First-principles data

r²SCAN+D3(BJ) gives tetragonal double perovskite GaO₆SbSr₂ a cell volume per atom of 12.1 A^3/atom.